Calculations on LaRuZn [P2<sub>1</sub>/c, no. 14] with r2SCAN meta-GGA yield a DOS at the Fermi level of 0.50 per eV per atom.

Calculations on B2 YbZn [Pm-3m, no. 221] with r2SCAN meta-GGA yield a DOS at the Fermi level of 0.87 per eV per atom.

With r2SCAN meta-GGA, we obtain for B1 CeN a DOS at the Fermi level of 0.88 per eV per atom.

With r2SCAN meta-GGA, we obtain for Mg<sub>4</sub>Bi [I4/m, no. 87] a DOS at the Fermi level of 0.33 per eV per atom.

Calculations on BaSrAu<sub>2</sub>As<sub>2</sub> [P-3m1, no. 164] with r2SCAN+rVV10 yield a DOS at the Fermi level of 0.033 per eV per atom.

Calculations on La<sub>2</sub>Pd<sub>4</sub>CuAl<sub>3</sub> [P-4m2, no. 115] with r2SCAN meta-GGA yield a DOS at the Fermi level of 0.59 per eV per atom.

With r2SCAN meta-GGA, we obtain for Ca<sub>2</sub>Pd<sub>12</sub>Si<sub>7</sub> [P-3, no. 147] a DOS at the Fermi level of 0.33 per eV per atom.

Calculations on Y<sub>2</sub>Ir<sub>3</sub>Al<sub>5</sub> [Cmc2<sub>1</sub>, no. 36] with r2SCAN meta-GGA yield a DOS at the Fermi level of 0.45 per eV per atom.

With r2SCAN meta-GGA, we obtain for BaPt<sub>6</sub>Ga<sub>4</sub> [P-6m2, no. 187] a DOS at the Fermi level of 0.47 per eV per atom.

Calculations on Sr<sub>2</sub>AuAl<sub>7</sub> [P-4m2, no. 115] with r2SCAN meta-GGA yield a DOS at the Fermi level of 0.23 per eV per atom.

With r2SCAN+rVV10, we obtain for TiW<sub>2</sub>Se<sub>2</sub>S<sub>4</sub> [P3m1, no. 156] a DOS at the Fermi level of 0.070 per eV per atom.

With r2SCAN meta-GGA, we obtain for Zr<sub>2</sub>IrPd [P2<sub>1</sub>/m, no. 11] a DOS at the Fermi level of 0.72 per eV per atom.

Calculations on LaMg<sub>3</sub>Si<sub>2</sub> [C2/m, no. 12] with r2SCAN meta-GGA yield a DOS at the Fermi level of 0.26 per eV per atom.

With r2SCAN meta-GGA, we obtain for TaPd<sub>4</sub>Pt<sub>4</sub> [I4/mmm, no. 139] a DOS at the Fermi level of 0.93 per eV per atom.

Calculations on MgTiPdAu [F-43m, no. 216] with r2SCAN meta-GGA yield a DOS at the Fermi level of 0.76 per eV per atom.

Calculations on Y2Au3Ga4Al [P-4m2] with r2SCAN meta-GGA yield a DOS at the Fermi level of 0.35 per eV per atom.

Calculations on ordered W<sub>1.5</sub>Mo<sub>1.5</sub>B<sub>2</sub> [Amm2, no. 38] with r2SCAN meta-GGA yield a DOS at the Fermi level of 0.45 per eV per atom.

With r2SCAN meta-GGA, we obtain for Li<sub>7</sub>Nb<sub>12</sub>O<sub>24</sub> [P-1, no. 2] a DOS at the Fermi level of 0.14 per eV per atom.

With r2SCAN meta-GGA, we obtain for Ta<sub>14</sub>WRu [Cmmm, no. 65] a DOS at the Fermi level of 0.93 per eV per atom.

Calculations on AuSe<sub>2</sub> [P2<sub>1</sub>/m, no. 11] with r2SCAN meta-GGA yield a DOS at the Fermi level of 0.041 per eV per atom.

With r2SCAN+rVV10, we obtain for NpSb2 [Cmce] a DOS at the Fermi level of 0.28 per eV per atom.

Calculations on Fe7Al3H2 [Cmmm] with r2SCAN meta-GGA yield a DOS at the Fermi level of 0.46 per eV per atom.

With r2SCAN meta-GGA, we obtain for Zr<sub>2</sub>AgIn<sub>2</sub> [C2/m, no. 12] a DOS at the Fermi level of 0.57 per eV per atom.

Calculations on Sc5CP2 [Pbam] with r2SCAN meta-GGA yield a DOS at the Fermi level of 0.58 per eV per atom.

Calculations on Hf<sub>3</sub>Pt<sub>3</sub>Zn<sub>2</sub> [P6<sub>3</sub>/mcm, no. 193] with r2SCAN meta-GGA yield a DOS at the Fermi level of 0.59 per eV per atom.

With r2SCAN meta-GGA, we obtain for Ni<sub>4</sub>AuSe<sub>8</sub> [F-43m, no. 216] a DOS at the Fermi level of 0.63 per eV per atom.

With r2SCAN meta-GGA, we obtain for V<sub>2</sub>NiRh<sub>3</sub> [Cmmm, no. 65] a DOS at the Fermi level of 0.73 per eV per atom.

Calculations on Cu2Au6Al [C2/m] with r2SCAN meta-GGA yield a DOS at the Fermi level of 0.27 per eV per atom.

With r2SCAN meta-GGA, we obtain for Sc2Co12P7 [P-6] a DOS at the Fermi level of 0.35 per eV per atom.

Calculations on V<sub>5</sub>As<sub>3</sub> [Pnma, no. 62] with r2SCAN meta-GGA yield a DOS at the Fermi level of 0.35 per eV per atom.

With r2SCAN meta-GGA, we obtain for YZnSi [P6<sub>3</sub>/mmc, no. 194] a DOS at the Fermi level of 0.44 per eV per atom.

With r2SCAN meta-GGA, we obtain for CuAsSe [Pnma, no. 62] a DOS at the Fermi level of 0.089 per eV per atom.